At the LDA (VWN) level, B2 rhodium aluminide (space group Pm3̄m) (uniaxially strained by +2% along [110], zero transverse strain) shows a DOS within ~0.2 eV of EF of 0.338 states/eV per atom and a mean magnitude of the group velocity on the Fermi surface of 4.973 10⁵ m/s.
At the PBEsol level, CsInBr₃ (space group Imm2) shows a cell volume per atom of 43.3 Å³/atom.
According to OFR2, ordered CsRb₀.₅Na₁.₅As (space group R3̄m) has a formation energy per atom of -0.37 eV per atom.
According to r2SCAN+rVV10, PdAu2Zn (space group P4mm) has a DOS within ~0.2 eV of EF of 0.284 states/eV per atom and a mean magnitude of the group velocity on the Fermi surface of 9.778 10⁵ m/s.
According to PBEsol, ordered In₀.₁₂₅Ga₀.₃₇₅Al₀.₅N (space group R3m) (remark: doubtful) has a mean electronic dielectric constant ε∞ of 5.543 and a static refractive index n(0) averaged over directions of 2.354.
According to RPA@r2SCAN, RhSi2 (space group Fm-3m) has a formation energy per atom of -0.40 eV per atom.
At the HSE06 level, Ir₃Au (space group R3̄m) shows a lowest zone-center optical phonon frequency (negative if imaginary) of 59.44 1/cm.
According to r²SCAN, ZrTiC2 (space group Pmmn) has a formation energy per atom of -0.98 eV per atom.
At the PET-MAD-S 1.6 (machine-learned potential) level, BaGaPO (space group P3m1) shows an elastic modulus C44 of 37.53 GPa, a Poisson's ratio from the Hill-averaged bulk and shear moduli of 0.282, a polycrystalline longitudinal sound velocity of 4.812 km s⁻¹, a polycrystalline shear wave velocity of 2.650 km s⁻¹ and a Debye temperature ΘD from the average sound velocity of 316.0 K.
At the DSH level, NaAlSe₂ (space group P3̄m1) shows a calculated Eg of 3.09 eV.
At the r2SCAN-L level, Zr2N2Te (space group P63/mmc) (at 10 GPa) shows a calculated Eg of 0.00 eV.
According to PET-MAD-S 1.6 (machine-learned potential), Zn2CdAl2 (space group I4/mmm) (remark: without LO-TO splitting) has a top zone-centre optical mode of 326 1/cm.